Relaxed structures from a DFT study of these cases:
- solid Ti(C15H39N4Si3)(Me) (C15H39N4Si3 has SMILES C[Si](C)(C)[N-]CCN(CC[N-][Si](C)(C)C)CC[N-][Si](C)(C)C); molecular crystal, hypothetical packing copied from the Zr analogue
- gaseous Ti(C15H39N4Si3)(Me) (C15H39N4Si3 has SMILES C[Si](C)(C)[N-]CCN(CC[N-][Si](C)(C)C)CC[N-][Si](C)(C)C); hypothetical packing copied from the Zr analogue

They can include metastable forms, forms that only their symmetry keeps from distorting, and reference structures, such as a clean host or a free molecule. Many lattices were held, and may come from another functional.

The crystal (TiSi3C16H42N4), relaxed in rev-vdW-DF2 with the lattice free:
{"group": "Pbca", "cell": {"a": 15.517, "b": 17.506, "c": 18.18}, "sites": [["C", "8c", 0.0009, 0.6758, 0.3599], ["C", "8c", 0.0068, 0.155, 0.7254], ["C", "8c", 0.0156, 0.161, 0.955], ["C", "8c", 0.0409, 0.5842, 0.9227], ["C", "8c", 0.0787, 0.1459, 0.3432], ["C", "8c", 0.1129, 0.007, 0.9788], ["C", "8c", 0.1146, 0.0242, 0.6639], ["C", "8c", 0.1323, 0.0366, 0.2192], ["C", "8c", 0.1757, 0.7489, 0.672], ["C", "8c", 0.1832, 0.1498, 0.5417], ["C", "8c", 0.1836, 0.7094, 0.0433], ["C", "8c", 0.1889, 0.1326, 0.8828], ["C", "8c", 0.2275, 0.6592, 0.5765], ["C", "8c", 0.232, 0.6338, 0.0502], ["C", "8c", 0.2338, 0.5975, 0.3273], ["C", "8c", 0.244, 0.745, 0.7325], ["H", "8c", 0.0096, 0.6167, 0.3798], ["H", "8c", 0.0103, 0.6462, 0.5997], ["H", "8c", 0.0167, 0.1582, 0.3162], ["H", "8c", 0.0169, 0.6082, 0.7392], ["H", "8c", 0.0185, 0.5627, 0.9765], ["H", "8c", 0.0187, 0.677, 0.3011], ["H", "8c", 0.0221, 0.2238, 0.9574], ["H", "8c", 0.0319, 0.6438, 0.5034], ["H", "8c", 0.0474, 0.7123, 0.3899], ["H", "8c", 0.0477, 0.6933, 0.7861], ["H", "8c", 0.0553, 0.1876, 0.7568], ["H", "8c", 0.0655, 0.0405, 0.1991], ["H", "8c", 0.0686, 0.0979, 0.3817], ["H", "8c", 0.0714, 0.5174, 0.1909], ["H", "8c", 0.0766, 0.5076, 0.5289], ["H", "8c", 0.081, 0.5394, 0.897], ["H", "8c", 0.0813, 0.5204, 0.4313], ["H", "8c", 0.0822, 0.6343, 0.933], ["H", "8c", 0.0962, 0.1964, 0.3762], ["H", "8c", 0.1129, 0.7021, 0.0484], ["H", "8c", 0.1242, 0.7062, 0.6806], ["H", "8c", 0.137, 0.5145, 0.7547], ["H", "8c", 0.1426, 0.5043, 0.1154], ["H", "8c", 0.1456, 0.694, 0.1735], ["H", "8c", 0.1574, 0.1062, 0.8346], ["H", "8c", 0.1675, 0.0372, 0.7024], ["H", "8c", 0.1727, 0.0891, 0.5267], ["H", "8c", 0.1746, 0.0274, 0.1712], ["H", "8c", 0.1755, 0.6419, 0.5383], ["H", "8c", 0.1777, 0.5185, 0.4838], ["H", "8c", 0.1778, 0.5873, 0.2912], ["H", "8c", 0.1805, 0.1823, 0.4895], ["H", "8c", 0.1937, 0.1945, 0.8721], ["H", "8c", 0.1971, 0.7343, 0.9888], ["H", "8c", 0.2097, 0.5933, 0.0074], ["H", "8c", 0.213, 0.7431, 0.2861], ["H", "8c", 0.2148, 0.6414, 0.3677], ["H", "8c", 0.2162, 0.6073, 0.1038], ["H", "8c", 0.2236, 0.6221, 0.6255], ["H", "8c", 0.2305, 0.186, 0.7359], ["H", "8c", 0.245, 0.6096, 0.8859], ["H", "8c", 0.2458, 0.5443, 0.3582], ["N", "8c", 0.1185, 0.1786, 0.5938], ["N", "8c", 0.1753, 0.1501, 0.0454], ["N", "8c", 0.1867, 0.2005, 0.2153], ["N", "8c", 0.2176, 0.7391, 0.6002], ["Si", "8c", 0.0519, 0.1127, 0.6385], ["Si", "8c", 0.123, 0.1134, 0.968], ["Si", "8c", 0.166, 0.1233, 0.2741], ["Ti", "8c", 0.1286, 0.2149, 0.1218]]}

A free molecule (16 C, 42 H, 4 N, 3 Si and 1 Ti atoms), relaxed in rev-vdW-DF2:
66
pbc="F F F"
H 0.106 -0.424 3.694
H -0.847 0.684 2.694
H -0.961 3.576 -0.354
H 0.304 2.642 -1.17
H 3.611 0.064 -0.889
H 2.777 -0.721 0.462
H 1.368 1.72 3.254
H 2.192 0.286 2.578
H 1.193 3.614 0.965
H -0.146 2.839 1.857
H 3.405 1.627 1.085
H 2.54 2.225 -0.358
H -1.435 -2.898 3.726
H -0.944 -4.476 3.064
H -2.016 -3.405 2.123
H 1.633 -2.145 4.119
H 2.726 -2.314 2.722
H 1.993 -3.753 3.464
H -0.043 -3.794 -0.199
H 1.299 -4.504 0.727
H 1.546 -2.993 -0.181
H -2.762 3.925 1.098
H -2.751 2.661 2.354
H -4.266 3.087 1.527
H -3.723 -0.761 -0.04
H -4.592 0.206 1.172
H -2.971 -0.433 1.539
H -3.376 3.054 -1.902
H -4.851 2.23 -1.342
H -3.629 1.335 -2.283
H 2.354 2.37 -3.006
H 2.933 1.436 -4.404
H 3.787 1.322 -2.854
H -0.581 1.085 -3.141
H -0.658 -0.605 -3.693
H 0.143 0.623 -4.7
H 3.379 -1.826 -3.097
H 2.519 -1.578 -4.634
H 1.741 -2.485 -3.311
H -2.15 -1.132 -1.895
H -1.966 -2.304 -0.562
H -0.791 -2.288 -1.905
N -0.007 -0.94 1.608
N -1.164 1.439 -0.211
N 1.482 -0.136 -1.12
C 0.058 0.046 2.692
C -0.349 2.656 -0.276
C 2.675 0.079 -0.297
C 1.298 0.923 2.483
C 0.519 2.732 0.986
C 2.545 1.435 0.409
C -1.148 -3.425 2.801
C 1.805 -2.703 3.185
C 0.822 -3.553 0.434
C -3.182 2.946 1.38
C -3.597 0.001 0.742
C -3.768 2.103 -1.506
C 2.789 1.404 -3.311
C -0.021 0.291 -3.661
C 2.39 -1.625 -3.54
C -1.412 -1.647 -1.255
N 1.269 1.481 1.129
Si 0.344 -2.612 1.99
Si -2.882 1.609 0.08
Si 1.649 -0.034 -2.86
Ti -0.207 -0.242 -0.184
